Computed values

| formula | case | functional | remark | change on doping in the vacuum-level step (face with the higher vacuum level before doping minus face with the lower vacuum level before doping) [eV] |
|---|---|---|---|---|
| a free-standing (001) film of 6 cation layers cut from monoclinic (P21/c) Hf0.5Zr0.5O2 | Hf and Zr in alternate planes, 2×1 cell, bare, doped with 2 Ga for Hf and 1 O vacancy per 53 Å² cell, dopants in the middle layers | PBEsol on r2SCAN+rVV10 geometries | not checked against measurements; the doped film is only metastable; its sign can depend on which middle layer the dopants took | -0.21 |